Mg2Sn7Te10 (P-3m1) by r2SCAN => cohesive energy 2.97 eV/atom, states at Fermi level 0.287 per eV per atom